With HSE06+SOC, we obtain for holes in Mg$_3$WN$_4$ (No. 31) a Seebeck coefficient at 600 K (doping 1e+18 per cm³) of 791 μV/K, a Seebeck coefficient at 600 K (doping 1e+19 per cm³) of 593 μV/K, a Seebeck coefficient at 600 K (doping 1e+20 per cm³) of 396 μV/K and a Seebeck coefficient at 600 K (doping 1e+21 per cm³) of 208 μV/K.

Calculations on electrons in RhPS4 (P-1) with r2SCAN+SOC (remark: The undoped crystal's own electrons and holes change the coefficient by 10 μV/K or more up to 10¹⁸ per cm³ at 900 K, and the second set's often at heavier doping and lower temperature too. Those values hang on the gap, and on giving electrons and holes the same relaxation time. r2SCAN usually makes a gap too narrow. HSE06 gives these bands a gap of 2.11 eV) yield a Seebeck coefficient at 600 K (doping 1e+18 per cm³) of -712 μV/K, a Seebeck coefficient at 600 K (doping 1e+19 per cm³) of -514 μV/K, a Seebeck coefficient at 600 K (doping 1e+20 per cm³) of -318 μV/K and a Seebeck coefficient at 600 K (doping 1e+21 per cm³) of -138 μV/K.

With r2SCAN+SOC, we obtain for holes in beta-Bi$_2$Ti$_4$O$_{11}$ a Seebeck coefficient at 600 K (doping 1e+18 per cm³) of 708 μV/K, a Seebeck coefficient at 600 K (doping 1e+19 per cm³) of 510 μV/K, a Seebeck coefficient at 600 K (doping 1e+20 per cm³) of 312 μV/K and a Seebeck coefficient at 600 K (doping 1e+21 per cm³) of 121 μV/K.

With HSE06+SOC, we obtain for conduction electrons in β-SnS (No. 63) a Seebeck coefficient at 600 K (doping 1e+18 per cm³) of -440 μV/K, a Seebeck coefficient at 600 K (doping 1e+19 per cm³) of -256 μV/K and a Seebeck coefficient at 600 K (doping 1e+20 per cm³) of -100 μV/K.

Calculations on conduction electrons in ordered BaZr$_{0.25}$Ti$_{0.75}$O$_3$ (No. 166) with HSE06+SOC yield a Seebeck coefficient at 600 K (doping 1e+18 per cm³) of -555 μV/K, a Seebeck coefficient at 600 K (doping 1e+19 per cm³) of -359 μV/K, a Seebeck coefficient at 600 K (doping 1e+20 per cm³) of -180 μV/K and a Seebeck coefficient at 600 K (doping 1e+21 per cm³) of -83 μV/K.

Calculations on holes in LiZnPO$_4$ (No. 33) with HSE06+SOC yield a Seebeck coefficient at 600 K (doping 1e+18 per cm³) of 799 μV/K, a Seebeck coefficient at 600 K (doping 1e+19 per cm³) of 601 μV/K, a Seebeck coefficient at 600 K (doping 1e+20 per cm³) of 403 μV/K and a Seebeck coefficient at 600 K (doping 1e+21 per cm³) of 206 μV/K.

With HSE06+SOC, we obtain for electrons in chalcopyrite AgGaSe2 (I-42d) a Seebeck coefficient at 600 K (doping 1e+18 per cm³) of -319 μV/K, a Seebeck coefficient at 600 K (doping 1e+19 per cm³) of -143 μV/K and a Seebeck coefficient at 600 K (doping 1e+20 per cm³) of -44 μV/K.

With r2SCAN+SOC, we obtain for conduction electrons in Sr$_3$B$_2$S$_6$ (No. 15) a Seebeck coefficient at 600 K (doping 1e+18 per cm³) of -712 μV/K, a Seebeck coefficient at 600 K (doping 1e+19 per cm³) of -514 μV/K, a Seebeck coefficient at 600 K (doping 1e+20 per cm³) of -316 μV/K and a Seebeck coefficient at 600 K (doping 1e+21 per cm³) of -123 μV/K.

With r2SCAN+SOC, we obtain for electrons in Al(TeO3)F (P21/c) a Seebeck coefficient at 600 K (doping 1e+18 per cm³) of -745 μV/K, a Seebeck coefficient at 600 K (doping 1e+19 per cm³) of -547 μV/K, a Seebeck coefficient at 600 K (doping 1e+20 per cm³) of -350 μV/K and a Seebeck coefficient at 600 K (doping 1e+21 per cm³) of -159 μV/K.

Calculations on holes in BaCa$_2$V$_2$O$_8$ (No. 148) with HSE06+SOC (remark: The holes are so heavy that they may hop rather than move in bands, which the calculation assumes) yield a Seebeck coefficient at 600 K (doping 1e+18 per cm³) of 873 μV/K, a Seebeck coefficient at 600 K (doping 1e+19 per cm³) of 675 μV/K, a Seebeck coefficient at 600 K (doping 1e+20 per cm³) of 477 μV/K and a Seebeck coefficient at 600 K (doping 1e+21 per cm³) of 278 μV/K.

With r2SCAN+SOC, we obtain for holes in SrInAs (Pnma) (remark: The undoped crystal's own electrons and holes change the coefficient by 10 μV/K or more up to 10²⁰ per cm³ at 300 K, up to 10²⁰ at 600 K and up to 10²⁰ at 900 K, and the second set's often at heavier doping and lower temperature too. Those values, of which some even have their sign reversed, hang on the overlap, and on giving electrons and holes the same relaxation time. r2SCAN can close a real gap. HSE06 gives these bands no gap) a Seebeck coefficient at 600 K (doping 1e+18 per cm³) of -7 μV/K, a Seebeck coefficient at 600 K (doping 1e+19 per cm³) of -6 μV/K, a Seebeck coefficient at 600 K (doping 1e+20 per cm³) of 4 μV/K and a Seebeck coefficient at 600 K (doping 1e+21 per cm³) of 26 μV/K.

Calculations on electrons in Rb2TiF6 (P63mc) with r2SCAN+SOC (remark: The electrons are so heavy that they may hop rather than move in bands, which the calculation assumes) yield a Seebeck coefficient at 600 K (doping 1e+18 per cm³) of -910 μV/K, a Seebeck coefficient at 600 K (doping 1e+19 per cm³) of -712 μV/K, a Seebeck coefficient at 600 K (doping 1e+20 per cm³) of -514 μV/K and a Seebeck coefficient at 600 K (doping 1e+21 per cm³) of -313 μV/K.

With HSE06+SOC, we obtain for conduction electrons in AlVO$_4$ (No. 12) a Seebeck coefficient at 600 K (doping 1e+18 per cm³) of -863 μV/K, a Seebeck coefficient at 600 K (doping 1e+19 per cm³) of -664 μV/K, a Seebeck coefficient at 600 K (doping 1e+20 per cm³) of -466 μV/K and a Seebeck coefficient at 600 K (doping 1e+21 per cm³) of -267 μV/K.

With HSE06+SOC, we obtain for electrons in MoO2Cl2·H2O (Pmn21) a Seebeck coefficient at 600 K (doping 1e+18 per cm³) of -784 μV/K, a Seebeck coefficient at 600 K (doping 1e+19 per cm³) of -586 μV/K, a Seebeck coefficient at 600 K (doping 1e+20 per cm³) of -387 μV/K and a Seebeck coefficient at 600 K (doping 1e+21 per cm³) of -183 μV/K.

With HSE06+SOC, we obtain for conduction electrons in ThTa$_2$O$_7$ (No. 12) a Seebeck coefficient at 600 K (doping 1e+18 per cm³) of -627 μV/K, a Seebeck coefficient at 600 K (doping 1e+19 per cm³) of -429 μV/K, a Seebeck coefficient at 600 K (doping 1e+20 per cm³) of -232 μV/K and a Seebeck coefficient at 600 K (doping 1e+21 per cm³) of -56 μV/K.

With HSE06+SOC, we obtain for holes in CeTi$_2$O$_6$ (No. 15) a Seebeck coefficient at 600 K (doping 1e+18 per cm³) of 810 μV/K, a Seebeck coefficient at 600 K (doping 1e+19 per cm³) of 611 μV/K, a Seebeck coefficient at 600 K (doping 1e+20 per cm³) of 414 μV/K and a Seebeck coefficient at 600 K (doping 1e+21 per cm³) of 223 μV/K.